Simulation summary

1. TaMn2Ge (Fm-3m): LDA density of states within about 0.2 eV of the Fermi level 0.933 states/eV per atom, mean Fermi velocity 1.877 10⁵ m/s, spin polarisation near the Fermi level -64.07 %, largest spin moment on one atom 0.560 μB
2. PtPdNi2, (11-20)-oriented film, thickness ~8 Å, Fe replacing the outermost Pd atoms: r²SCAN density of states within about 0.2 eV of the Fermi level 0.811 states/eV per atom, spin polarisation near the Fermi level -64.25 %, largest spin moment on one atom 3.451 μB
3. La2Zn6Ge3 (P-62m), (10-10) slab, 13.2 Å thick: HSE density of states within about 0.2 eV of the Fermi level 0.288 states/eV per atom
4. Hf2Ni3CuAl2 (P3m1): r2SCAN+rVV10 density of states within about 0.2 eV of the Fermi level 0.353 states/eV per atom